With LAK on r2SCAN geometries, we obtain for an H atom (of a hydroxyl; nearest O at 1.017 and 1.59 Å; its O has Zn at 1.91 Å (which has 4 O), Zn at 1.95 Å (4 O), Zn at 2.07 Å (4 O)) at interstitial H (charge +1; as a hydroxyl; nearest metals Zn at 2.2 Å, Zn at 2.4 Å, Zn at 2.5 Å, Ga at 2.7 Å and Zn at 2.9 Å) in amorphous Ga-Zn oxide (Ga:Zn = 2:1) (remark: such values missed their lab check, which had only other elements; a learned potential made the glass) a ²H quadrupole coupling C_Q (eQV_zz/h) of 0.155 MHz and a quadrupolar asymmetry parameter η_Q of 0.05.
With HSE06 on r2SCAN geometries, we obtain for an O atom (bonded to 1 In, 1 Ga and 1 Zn; 3.42 Å from the defect) at interstitial H (charge +1; as a hydroxyl; nearest metals Zn at 2.5 Å, In at 2.6 Å, In at 2.6 Å, In at 2.7 Å and Ga at 2.9 Å) in InGaZnO₄ in a low-density amorphous state at 5.53 g/cm³ (remark: such values missed their lab check; a learned potential made the glass) a NQCC C_Q for ¹⁷O of 4.96 MHz.
With HSE06, we obtain for As-site Si (SiAs) in zinc-blende GaAs (most stable geometry for each charge state) a diagonal component of the isotropic elastic dipole tensor, P_11 = P_22 = P_33 (charge state -1, E_F at VBM, positive for lattice expansion) of -0.3 eV.
Calculations on the reaction Hf(NMe2)4 → Hf(NMe2)3* + NMe2* (Hf(NMe2)4 = tetrakis(dimethylamido)hafnium) on bare NiAl(110) surface (0.92 nm² periodic slab model) with r2SCAN+rVV10 (remark: not checked against measurements) yield a reaction energy from the separated reactants to the adsorbed products of -1.85 eV.